Fe₃Ni (P2/m), Co(Fe) (8-fold site), 4.17% Co by DFT (r2SCAN) → lattice constant a 2.465 Å, lattice constant b 4.022 Å, lattice constant c 4.714 Å, mean distance from the doped site to its 8 nearest neighbours 2.449 Å, change in volume per atom -0.011 %
Mg₂Cd₄SSe₅ (Pm), Sb(Se) (site 1 of 5), 1 in 10 by DFT (r2SCAN) → lattice constant a 7.435 Å, lattice constant b 4.278 Å, lattice constant c 10.53 Å, mean distance from the doped site to its 4 nearest neighbours 2.774 Å, change in volume per atom 2.021 %
TaCu2Al (P4mm), Ga substituting for Al, 1 in 8 by DFT (r2SCAN) → lattice constant a 2.829 Å, lattice constant c 6.917 Å, mean distance from the doped site to its 13 nearest neighbours 2.762 Å, change in volume per atom -0.035 %
Cs₂PoCl₂Br₄ (I4/mmm), Bi(Po), 1 in 4 by hybrid DFT (HSE06) → lattice constant a 7.878 Å, lattice constant c 11.22 Å, mean distance from the doped site to its 6 nearest neighbours 2.710 Å, change in volume per atom -0.294 %
Zr12Fe6Al17Ni (C2) by DFT (r2SCAN) (remark: not the ground state) → lattice constant a 15.78 Å, lattice constant b 9.034 Å, lattice constant c 9.967 Å
BaSb (P6̄2m), K(Ba) (site 2 of 2), 1 in 18 by DFT (r2SCAN) → lattice constant a 9.345 Å, lattice constant c 6.943 Å, mean distance from the doped site to its 6 nearest neighbours 3.694 Å, change in volume per atom 0.133 %
NaCl (Immm), Te(Cl), under +0.75% of biaxial strain in the (110) plane, 1 in 16 by DFT (PBEsol) → lattice constant a 4.038 Å, lattice constant b 3.997 Å, lattice constant c 5.653 Å, mean distance from the doped site to its 6 nearest neighbours 3.010 Å, change in volume per atom 2.854 %
Sc₄CuC₂Sb (P6̄m2), Ga(Sb), 1 in 4 by DFT (r2SCAN) → lattice constant a 3.383 Å, lattice constant c 13.57 Å, mean distance from the doped site to its 12 nearest neighbours 3.220 Å, change in volume per atom -0.467 %
ordered In₀.₆₂₅Al₀.₃₇₅N (Pm), C(N) (site 1 of 6), 1 in 16 by DFT (r2SCAN) → lattice constant a 5.426 Å, lattice constant b 6.709 Å, lattice constant c 5.930 Å, mean distance from the doped site to its 4 nearest neighbours 2.134 Å, change in volume per atom 0.579 %
PtCu₅Zn₆ (Immm) by DFT (PBEsol) → lattice constant a 3.809 Å, lattice constant b 6.944 Å, lattice constant c 11.47 Å, density 9.902 g/cm³, mean distance to the nearest neighbour 2.545 Å, shortest distance between two atoms 2.528 Å
In₅NAs₃Sb (Cm) by DFT (PBEsol) → lattice constant a 7.293 Å, lattice constant b 4.192 Å, lattice constant c 17.61 Å, density 5.823 g/cm³, mean distance to the nearest neighbour 2.510 Å, mean distance from As to its 4 nearest neighbours 2.610 Å
RbK3Cd2Sn2 (Pm) by DFT (r2SCAN) → lattice constant a 6.944 Å, lattice constant b 6.503 Å, lattice constant c 7.107 Å